Simulation summary

[HSE06] monoclinic C₈H₁₃ClN₄O₃ (space group C2): calculated electronic band gap = 5.80 eV
[r2SCAN] hexagonal YbGaGe (space group P6₃/mmc): calculated electronic band gap = 0.00 eV
[HSE06] MnSnGeCl6 (space group P-31c): calculated electronic band gap = 3.29 eV
[r2SCAN] tetragonal Ni₂PtAu (space group P4/nmm): calculated electronic band gap = 0.00 eV
[HSE06] tetragonal ZnGaAlTe₄ (space group I4̄): calculated electronic band gap = 1.79 eV
[HSE06] monoclinic ZrH₂Cl₆ (space group C2/c): calculated electronic band gap = 4.69 eV
[HSE06] monoclinic Sc₆As₂Se₃S (space group C2/m): calculated electronic band gap = 0.00 eV
[HSE06] KCeCu2P2 (space group P-3m1): calculated electronic band gap = 0.00 eV
[HSE06] Ag2CuF4 (space group Cmmm): calculated electronic band gap = 1.56 eV
[r2SCAN] hexagonal Y₃Mg₃PdGe₂ (space group P6̄2m): calculated electronic band gap = 0.00 eV
[r2SCAN+rVV10] rhombohedral InSnSe₂ (space group R3̄m): calculated electronic band gap = 0.00 eV
[HSE06] monoclinic Y₆SnTe₅ (space group C2/m): calculated electronic band gap = 0.00 eV
[HSE06] triclinic Tl₂AuInBr₆ (space group P1): calculated electronic band gap = 2.76 eV
[HSE06] monoclinic Ba₂Sn₂Sb₃ (space group C2/m): calculated electronic band gap = 0.00 eV
[HSE06] tetragonal CuCd₂InS₄ (space group I4̄2m): calculated electronic band gap = 1.46 eV
[HSE06] tetragonal LuAgS₂ (space group I4₁/amd): calculated electronic band gap = 1.75 eV
[HSE06] In2Te3 (space group Imm2): calculated electronic band gap = 0.93 eV; vs experiment: In2Te3 (α, F-43m): band gap 1.2 eV (0 K)
[HSE06] FeGa2SnO6 (space group P1): calculated electronic band gap = 1.15 eV
[GW (G₀W₀@r2SCAN)] rhombohedral Zn₅TeSe₄ (space group R3m): calculated electronic band gap = 1.74 eV
[HSE06] TiRuO4 (space group Cmmm): calculated electronic band gap = 1.43 eV
[HSE06] hexagonal PdNb₄S₈ (space group P6₃/mmc): calculated electronic band gap = 0.00 eV
[HSE06] monoclinic Ba₂LaNpS₆ (space group P2₁/c): calculated electronic band gap = 1.84 eV
[HSE06] trigonal Ra₂OBrF (space group P3m1): calculated electronic band gap = 3.65 eV
[HSE06] tetragonal Rb₄Cd₃Cl₁₀ (space group I4/mmm): calculated electronic band gap = 3.58 eV
[r2SCAN+rVV10] monoclinic TlAg₂ZrBr₈ (space group P2/m): calculated electronic band gap = 0.00 eV
[r2SCAN+rVV10] monoclinic MgPtF₆ (space group C2/m): calculated electronic band gap = 2.91 eV
[r2SCAN+rVV10] triclinic Cd(C₄H₃N₂Cl)₂(SCN)₂ (space group P1̄): calculated electronic band gap = 2.60 eV
[HSE06] rhombohedral K₂PtNp₃O₁₂ (space group R3̄m): calculated electronic band gap = 2.58 eV
[HSE06] monoclinic VSb₂Se₄ (space group C2/m): calculated electronic band gap = 1.21 eV
[HSE06] Li3Tl3ZnBr8 (space group R-3m): calculated electronic band gap = 2.62 eV
[HSE06] hexagonal Sr₂Sn₃O₈ (space group P6₃mc): calculated electronic band gap = 3.65 eV
[r2SCAN] Hf3Ti3In2 (space group Immm): calculated electronic band gap = 0.00 eV